Calculated properties

We ran DFT-LDA on a sheet of Mo2SSe2Te (remark: doubtful) and found that its ionization potential is 5.18 eV. We ran HSE06 hybrid DFT on the (001) surface of YAl3O6 (C2/c) (10.2 Å film) and found that its ionization potential is 7.23 eV. When the (001) surface of BaCrO4 (Cmcm) (4.0 Å film) is calculated with r2SCAN meta-GGA, the ionization potential is 6.94 eV. We ran rev-vdW-DF2 on a sheet of ordered In0.5Ga0.5S (Cm) (thickness of 2 layers) (remark: doubtful) and found that its ionization potential is 5.80 eV. We ran DFT (PBEsol) on the (110) surface of NiK2F6 (Fm-3m) (5.7 Å slab) and found that its ionization potential is 7.86 eV. We ran AM05 on the (10-10) surface of Zn3Cd2MgS6 (P31m) (5.9 Å slab) and found that its ionization potential is 6.15 eV. When the (010) surface of SnPb2MgSe4 (C2/m) (8.3 Å slab) is calculated with HSE12, the ionization potential is 5.08 eV. We ran N12 on a (010) film of InTl4I5 (film thickness ~10 Å) and found that its ionization potential is 4.67 eV. We ran DFT (PBEsol) on the (100) surface of ZrBaN2 (P4/nmm) (4.1 Å slab) and found that its ionization potential is 2.84 eV. We ran HSE06 hybrid DFT on the (001) surface of monoclinic NaSbS2 (C2/c) (11.3 Å film) and found that its ionization potential is 5.20 eV. We ran r2SCAN meta-GGA on a sheet of CoTeBr (C2/m) (thickness of 2 layers) and found that its ionization potential is 5.37 eV. We ran HSE06 hybrid DFT on the (100) surface of ordered AlP0.5As0.5 (Pca21) (10.2 Å slab) and found that its ionization potential is 6.01 eV. When the (001) surface of NbCa2N3 (C2/c) (10.5 Å slab) is calculated with vdW-DF3-opt2, the ionization potential is 3.85 eV. When the (010) surface of SnCsF3 (Pnma) (6.8 Å slab) is calculated with DFT (PBEsol), the ionization potential is 4.49 eV. When the (11-20) surface of SrLiP (P63/mmc) (4.3 Å slab) is calculated with r2SCAN meta-GGA, the ionization potential is 2.65 eV. When the (10-10) surface of CdPb5S6 (P-3m1) (7.1 Å slab) is calculated with r2SCAN meta-GGA, the ionization potential is 5.23 eV. We ran r2SCAN meta-GGA on the (100) surface of AlIn2As2Sb (I-4m2) (10.8 Å slab) and found that its ionization potential is 4.87 eV. When a sheet of GeP is calculated with rev-vdW-DF2, the ionization potential is 6.08 eV. When the (100) surface of ZnSrOTe (Cmc21) (8.5 Å slab) is calculated with HISS, the ionization potential is 5.64 eV. We ran r2SCAN meta-GGA on the (001) surface of Ca2GeS4 (Fddd) (3.8 Å slab) and found that its ionization potential is 6.17 eV. When the (11-20) surface of Al2Ga2NP3 (P3m1) (7.3 Å slab) is calculated with HSE12, the ionization potential is 6.14 eV. When the (100) surface of La2TaN3O (Immm) (7.9 Å film) is calculated with r2SCAN meta-GGA, the ionization potential is 3.03 eV. We ran r2SCAN+rVV10 on the (100) surface of CaNiAsN (P4/nmm) (3.7 Å film) and found that its ionization potential is 3.34 eV. We ran HSEsol on the (100) surface of RbNaSe (P4/nmm) (7.2 Å film) and found that its ionization potential is 4.29 eV.